r2SCAN meta-GGA gives Ba₂TiReO₆ (#166) a ρ$_{calc}$ of 7.31 g/cm³, an E$_{coh}$ per atom of 6.15 eV/atom and a total density of states (TDOS) at E$_F$ of 0.091 per eV per atom.

rev-vdW-DF2 gives PtGeBr$_6$ (R$\bar{3}$, rhombohedral) a ρ$_{calc}$ of 5.08 g/cm³ and a signed distance to the hull of all other phases (positive above) of 72 meV per atom.

r²SCAN+rVV10 predicts that Mn4Br7Cl3 (Cm) has a ρ$_{calc}$ of 4.08 g/cm³, a signed distance to the hull of all other phases (positive above) of 15 meV per atom, an E$_{coh}$ per atom of 3.19 eV/atom and a total density of states (TDOS) at E$_F$ of 0.13 per eV per atom.

r2SCAN meta-GGA gives ScRh$_4$Al$_3$ (Im$\bar{3}$m, cubic) a ρ$_{calc}$ of 7.98 g/cm³, a signed distance to the hull of all other phases (positive above) of 17 meV per atom, an E$_{coh}$ per atom of 5.72 eV/atom and a total density of states (TDOS) at E$_F$ of 0.22 per eV per atom.

Experimentally, Cs2Te (Pnma) has a density of 4.3 g/cm³ (pycnometric). r2SCAN meta-GGA gives Cs$_2$Te (Pnma, orthorhombic) (spin-paired calculation) a ρ$_{calc}$ of 4.09 g/cm³ and an E$_{coh}$ per atom of 2.45 eV/atom.

r²SCAN+rVV10 gives CsAu(OH)4 (Amm2) a ρ$_{calc}$ of 5.32 g/cm³, a signed distance to the hull of all other phases (positive above) of -39 meV per atom and an E$_{coh}$ per atom of 3.59 eV/atom.

r²SCAN+U predicts that Cs$_3$NiSiO$_5$ (Cc, monoclinic) has a ρ$_{calc}$ of 4.33 g/cm³ and a signed distance to the hull of all other phases (positive above) of 57 meV per atom.

r2SCAN meta-GGA predicts that 12R-Ba₄CeMn₃O₁₂ has a ρ$_{calc}$ of 6.22 g/cm³, a signed distance to the hull of all other phases (positive above) of -9 meV per atom and an E$_{coh}$ per atom of 5.64 eV/atom.

r²SCAN+U predicts that Sr$_4$Mn$_2$O$_7$ (C2/m, monoclinic) has a ρ$_{calc}$ of 5.21 g/cm³.

DFT (PBEsol) gives PbPdO$_3$ (Fd$\bar{3}$m, cubic) a ρ$_{calc}$ of 8.97 g/cm³ and a total density of states (TDOS) at E$_F$ of 0.56 per eV per atom.

r2SCAN meta-GGA gives Gd$_2$CdSb$_4$ (P$\bar{4}$m2, tetragonal) a ρ$_{calc}$ of 7.62 g/cm³, a signed distance to the hull of all other phases (positive above) of 34 meV per atom, an E$_{coh}$ per atom of 3.53 eV/atom and a total density of states (TDOS) at E$_F$ of 0.30 per eV per atom.

r2SCAN meta-GGA predicts that SrPbLu$_2$O$_6$ (R3, rhombohedral) has a ρ$_{calc}$ of 8.51 g/cm³, a signed distance to the hull of all other phases (positive above) of 46 meV per atom and an E$_{coh}$ per atom of 5.88 eV/atom.

Measurements on B2O3 (P3121) find a density of 2.56 g/cm³ (B2O3-I (hexagonal)) and a cohesive energy of 6.4718 eV per atom (hexagonal, 0 K). r2SCAN meta-GGA gives alpha-B$_2$O$_3$ a ρ$_{calc}$ of 2.53 g/cm³, a signed distance to the hull of all other phases (positive above) of -1925 meV per atom and an E$_{coh}$ per atom of 6.72 eV/atom.

r2SCAN meta-GGA gives Fe$_4$ZrN$_5$ (I$\bar{4}$, tetragonal) a ρ$_{calc}$ of 5.42 g/cm³, a signed distance to the hull of all other phases (positive above) of 79 meV per atom, an E$_{coh}$ per atom of 5.28 eV/atom and a total density of states (TDOS) at E$_F$ of 0.32 per eV per atom.

DFT (PBE) gives CsNa$_2$BO$_3$ (Pmmn, orthorhombic) a ρ$_{calc}$ of 3.76 g/cm³, a signed distance to the hull of all other phases (positive above) of -8 meV per atom and an E$_{coh}$ per atom of 4.57 eV/atom.

DFT (PBEsol) gives D03 YMg$_3$ a ρ$_{calc}$ of 2.81 g/cm³ and a total density of states (TDOS) at E$_F$ of 0.50 per eV per atom.

r2SCAN meta-GGA gives Pt$_5$SbTe$_3$Se (R3m, rhombohedral) a ρ$_{calc}$ of 11.48 g/cm³, a signed distance to the hull of all other phases (positive above) of 37 meV per atom, an E$_{coh}$ per atom of 4.37 eV/atom and a total density of states (TDOS) at E$_F$ of 0.39 per eV per atom.

r²SCAN+D4 gives LaOI (P4/nmm, tetragonal) a ρ$_{calc}$ of 5.83 g/cm³ and a signed distance to the hull of all other phases (positive above) of -180 meV per atom.

r2SCAN meta-GGA predicts that Ca$_2$LaTl (P4/mmm, tetragonal) has a ρ$_{calc}$ of 5.31 g/cm³, a signed distance to the hull of all other phases (positive above) of 82 meV per atom, an E$_{coh}$ per atom of 2.81 eV/atom and a total density of states (TDOS) at E$_F$ of 0.43 per eV per atom.

r2SCAN meta-GGA predicts that K$_2$MgSn (Cmcm, orthorhombic) (spin-paired calculation) has a ρ$_{calc}$ of 2.35 g/cm³ and an E$_{coh}$ per atom of 1.92 eV/atom.

r2SCAN meta-GGA gives Rb2MnBr6 (Fm-3m) a ρ$_{calc}$ of 4.10 g/cm³, a signed distance to the hull of all other phases (positive above) of -33 meV per atom and an E$_{coh}$ per atom of 2.80 eV/atom.

r²SCAN+U gives MnFeO$_2$(OH)$_2$ (Fdd2, orthorhombic) a ρ$_{calc}$ of 4.40 g/cm³ and a signed distance to the hull of all other phases (positive above) of 26 meV per atom.

rev-vdW-DF2 gives TlOCl (R$\bar{3}$m, rhombohedral) a ρ$_{calc}$ of 7.33 g/cm³ and a signed distance to the hull of all other phases (positive above) of 15 meV per atom.

r2SCAN meta-GGA predicts that TlSb$_2$O$_6$ (P$\bar{3}$1m, trigonal) has a ρ$_{calc}$ of 7.09 g/cm³, a signed distance to the hull of all other phases (positive above) of 41 meV per atom, an E$_{coh}$ per atom of 4.03 eV/atom and a total density of states (TDOS) at E$_F$ of 0.27 per eV per atom.